Simulation summary

amorphous InGaZnO_x (In/Ga/Zn molar ratio 2/1/3), O atom (neighbours In at 2.07 Å (which has 5 O), In at 2.12 Å (4 O), In at 2.16 Å (5 O); 2.63 Å from the defect) at interstitial H (charge -1; as H on metal; nearest metals Ga at 1.6 Å, In at 2.1 Å, In at 2.9 Å, Zn at 3.4 Å and Ga at 3.7 Å) by LAK on r2SCAN geometries (remark: such values missed their lab check; a learned potential made the glass; usually not the lowest form at this charge; includes a lasting rearrangement of the glass) → ¹⁷O QCC (C_Q) 5.09 MHz, η_Q 0.63
HCOOH adsorbed on hydroxylated wurtzite ZnO(0001) with 5.6 bridging OH per nm², intact molecule, surface coverage 0.92 nm^-2 by r2SCAN+rVV10 (remark: the slab has an unscreened polarization field; at best metastable, as a reacted form is lower in r2SCAN+rVV10; a bond of the surface opens) → adsorbate charge state from Bader charge analysis (net charge, electron gain negative) -0.20 e, shift in the local vacuum level above the surface upon adsorption 0.97 eV
Hf on Al's site near the interface of amorphous HfO2 on amorphous Al2O3, 1.1 Å into the amorphous Al2O3 from interface 1, at a site bonded to 5 O, Fermi level at the VBM of amorphous HfO2, against hcp Hf and fcc Al by HISS (remark: one site in one model; not converged with the cell's size; a hybrid's energy for a metal is a doubtful reference; not checked against measurements) → defect formation energy in charge state -1 5.94 eV
H3O⁺-assisted cleavage of the Si–N bond of Si(NHSiH3)(NH2)2-NH2 (a Si3N4 model cluster) by H3PO4 in water, 3 further explicit H2O molecules, [etchant] 1 M, preassociated, second alternative path, associative pathway by r2SCAN-D4/SMD//B3LYP-D4 (remark: this method missed its lab check; ωB97M-V's Si-N barriers are far below those from measured etch rates) → largest free energy barrier at 25 °C measured from the reactants or any preceding minimum 44.8 kJ/mol
the reaction H2* → 2 H* on Ru(10-15) precovered with 1.8 dmbd per nm², 1.69 nm² cell, dmbd: 2,3-dimethylbutadiene by harmonic transition-state theory on r2SCAN+rVV10//rev-vdW-DF2 (remark: the same calculation in rev-vdW-DF2 missed its lab check on clean surfaces' barriers; no saddle was found on the path) → base-10 logarithm of the per-site reverse rate constant in s⁻¹ at 300 °C and unit coverages 6.1, log10(reaction probability per collision from the gas) at 300 °C, site blocking by the layer ignored 0.0
substitutional B at the Σ5 (310)[001] symmetric tilt grain boundary in diamond-structure Si, Si site at 1.9 Å from the boundary plane, net charge 0, 1 solute/0.94 nm² by r²SCAN (remark: not checked against measurements; a carrier is delocalized, so it depends on the cell's size) → segregation energy relative to a substitutional site in bulk Si (negative = favorable segregation) 0.07 eV
BAs in F-43m, (111)[11-2] shear at a constant hydrostatic pressure of 4 GPa, other stress components relaxed, stress and strain relative to the hydrostatic state by r²SCAN (remark: on a k-mesh that may miss the band edges) → calculated band gap at 0% shear strain 1.34 eV, calculated band gap at 1.4% shear strain 1.15 eV, calculated band gap at 3.5% shear strain 0.87 eV, calculated band gap at 7% shear strain 0.40 eV, calculated band gap at 10.5% shear strain 0.00 eV, calculated band gap at 14% shear strain 0.00 eV
rhombohedral Sb2Te3 in R-3m, substitutional Ir on the Sb site by r2SCAN+rVV10 → shortest Ir–Te bond length, q = 0 2.69 Å, displacement of Ir from the lattice site in charge state 0 0.29 Å
near-interface H_i at the In0.5Ga0.5As(110)/Al2O3 interface, 0.3 Å into the amorphous Al2O3 from interface 2, the lower (110) face of In0.5Ga0.5As against Al2O3, bonded to 1 As at charge +1, bonded to 1 As at charge -1 by HSE (remark: one site in one model; one charge is only metastable; this method missed its lab check) → ε(+1/0) − E_VBM, In0.5Ga0.5As 0.63 eV, (+1/0) charge transition level below the CBM of In0.5Ga0.5As -0.11 eV, E_t − E_v (+1/0), a-Al2O3 3.92 eV, separation between the amorphous Al2O3 conduction-band edge and the +1/0 trap level, E_C − E_t 1.51 eV
atomic H on Si-terminated PtSi(011) (b < a < c setting) with 17.7 Pt per nm² preadsorbed, periodic surface cell of 1.58 square nanometres by optB88-vdW//rev-vdW-DF2 (remark: the same calculation in rev-vdW-DF2 missed its lab check on clean surfaces) → formation energy w.r.t. H2 gas -0.37 eV, ΔE_ads relative to the clean surface (positive = weaker adsorption) 0.27 eV
Janus monolayer of SnS-type PbGeS2 with the GeS half above and the PbS half below, diagonally polarized form, fully relaxed by r²SCAN (remark: not checked against measurements) → energy measured from that of the polar phase 50.51 meV per 4-atom cell
substrate-free Hf0.5Zr0.5O2 film 8 cation layers thick, cut parallel to the (110) plane of the monoclinic P21/c crystal, Hf and Zr on alternating planes, each surface covered with 1 NH3 per 38 Å² cell by r2SCAN+rVV10 (remark: not checked against measurements) → surface energy γ (mean of both faces, relative to the crystal and free NH3 at 0 K) 1.14 J/m², formation energy relative to monoclinic P21/c bulk and gas-phase NH3 at 0 K 339.9 meV per cation, parent-crystal ΔE vs. bulk monoclinic (P21/c) 0.4 meV per cation, energy of adsorption on the initially bare film, per NH3 (negative when energetically favoured) -1.586 eV
aqueous Si-N bond cleavage of Si(NH2)2-NH in the Si(NH2)2NH(SiH2NH)3 ring (silicon nitride cluster model) by water, neat H₂O, associative path, 3 added explicit H₂O by PBE0-D3(BJ)/SMD//B3LYP-D4 (remark: this method missed its lab check) → reactant-complex free energy at 25 °C, referenced to the free reactants 5.2 kJ/mol, Gibbs free energy change at 25 °C from the separated reactants to transition state 1 (Si-O bond-forming step) 76.9 kJ/mol, free-energy difference at 25 °C (first intermediate, an adduct, minus separated reactants) -6.7 kJ/mol, ΔG of TS2 vs. separated reactants (H transfer, 25 °C) 39.6 kJ/mol, Gibbs energy ΔG of the 2nd intermediate (addition complex) relative to the infinitely separated reactants at 25 °C 37.7 kJ/mol, relative Gibbs energy of intermediate 3 (adduct, 25 °C, separated reactants = 0) 20.1 kJ/mol
low-cristobalite SiO2 (101) facet terminated by single silanols at 4.9/nm², N atom (in C8H17CoN2; bonded to 2 C and Co; accepting an H bond from O; one of 2 alike) of the adsorbed product of the step O-H* + Co(iPr-amd)2 → O-Co(iPr-amd)* + HiPr-amd (iPr-amd = N,N'-diisopropylacetamidinato), coverage = 0.61/nm2 by HSE06 ΔSCF on r2SCAN+rVV10 geometries (remark: its lab check passed, but had no case like this; the product may have lower forms) → N 1s binding energy (referenced to the vacuum level of the adsorbate-free surface, calibrated to one measured line) 403.28 eV
beta-Ga2O3 in C2/m, substitutional Be on the Ga site, charge 0, spin 1/2, on the Ga site with 4 O at a mean 1.84 Å, about Cs symmetry, nucleus: Ga with 6 O at 1.92 to 2.09 Å, 2.09 Å from the atom with the most spin, mean of 2 alike by DD-PBE0 on HSE06 geometries → ⁶⁹Ga quadrupole coupling constant 20.5 MHz, net unpaired spin inside the atomic Voronoi polyhedron -0.006 electrons
CuI in F-43m, sheared along [11-2] on (111), cell otherwise free to relax by GGA-PBEsol (remark: the same calculation in r2SCAN missed its lab check; another distortion may set in much earlier) → τ_ideal (true shear stress, first peak) 2.49 GPa
Ru(C2H5)Cl3(a) → RuCl3(a) + C2H5(a), RuAl(110), Al/Ru termination by harmonic transition-state theory on optB88-vdW//rev-vdW-DF2 (remark: the same calculation in rev-vdW-DF2 missed its lab check on barriers; further bonds break past the saddle) → lg(k_fwd/s⁻¹) at 200 °C 6.9, lg(k_fwd/s⁻¹) at 300 °C 8.0, lg(k_fwd/s⁻¹) at 400 °C 8.7, base-10 logarithm of the per-site reverse rate constant in s⁻¹ at 300 °C and unit coverages 11.8
4H-SiC in P63mc, defect pair of substitutional As on the Si site and the H interstitial, hexagonal Si site, spin moment 0 μB in charge state +2 and 1 μB in charge state +1, metastable in charge state +1 by DD-r2SCAN (remark: one charge is never the lowest (negative U); the pair isn't bound at some charges) → (+1/+2) thermodynamic transition level above the valence band edge 2.13 eV, (+1/+2) thermodynamic transition level below the conduction band edge 1.37 eV
amorphous In2O3, O atom (bonded to 3 In; to 4 In without the defect; 3.78 Å from the defect) at interstitial H (charge -1; as H on metal; nearest metals In at 1.9 Å, In at 2.1 Å, In at 2.9 Å, In at 3.3 Å and In at 3.4 Å) by LAK on r2SCAN geometries (remark: such values missed their lab check; a learned potential made the glass; usually not the lowest form at this charge) → ¹⁷O QCC (C_Q) -3.26 MHz
GaN (space group P63mc) doped with 1.2×10²¹ cm⁻³ Pb (2.78% of the Ga sublattice), periodic dopants in charge state q = 0, undoped lattice parameters from r2SCAN, w/o SOC by r²SCAN (remark: not checked against measurements; its carriers are neither clearly free nor bound) → calculated mean height above the valence band edge of the majority-spin impurity band in the forbidden gap 2.05 eV, calculated low-energy edge of the spin-majority impurity band (IB) in the forbidden gap, measured from the VB top 1.62 eV, calculated top of the majority-spin in-gap impurity band relative to the VBM 2.13 eV, occupation of the spin-up (majority) impurity band in the bandgap 97 %, weight of the majority-spin in-gap impurity states on the Pb site 31 %, contribution of the atoms neighboring Pb to the majority-spin in-gap impurity band 52 %
non-crystalline In-Zn oxide of metal composition In:Zn = 1:5, O atom (bonded to 2 In and 2 Zn; to 1 In and 3 Zn without the defect; 2.86 Å from the defect) at an O vacancy (charge 0; the missing O was bonded to 1 In and 3 Zn; nearest metals Zn at 1.3 Å, Zn at 1.5 Å, Zn at 2.1 Å, In at 2.6 Å and In at 3.4 Å) by r²SCAN (remark: not checked against measurements; a learned potential made the glass; includes a lasting rearrangement of the glass; with the core hole its sign may differ) → initial-state O 1s core-level binding energy shift relative to the O average in the defect-free film -0.12 eV, initial-state O 1s core-level binding energy shift relative to the same atom in the defect-free structure 0.03 eV
amorphous InGaZnO_x (In/Ga/Zn molar ratio 3/1/2), O atom (bonded to 1 In, 1 Ga and 2 Zn; 2.88 Å from the defect) at an O vacancy holding two H (charge 0; as two H on metals; the missing O was bonded to 1 In and 2 Zn; nearest metals Zn at 2.0 Å, In at 2.0 Å, Zn at 2.3 Å, In at 3.2 Å and Ga at 3.5 Å) by LAK on r2SCAN geometries (remark: such values missed their lab check; a learned potential made the glass) → ¹⁷O QCC (C_Q) 2.14 MHz
loss of one H atom from adsorbed CHOH to the Rh(100) surface, leaving COH* and H* by rev-vdW-DF2 (remark: this method missed its lab check) → activation energy from the adsorbed reactant 0.23 eV
1T-HfS2 in P-3m1, substitutional vanadium on the Hf site by r2SCAN+rVV10 → shortest V–S bond length, q = +1 2.25 Å, displacement of V from the lattice site in charge state +1 0.31 Å, shortest V–S bond length, q = 0 2.30 Å, displacement of V from the lattice site in charge state 0 0.13 Å, shortest V–S bond length, q = -1 2.46 Å, displacement of V from the lattice site in charge state -1 0.01 Å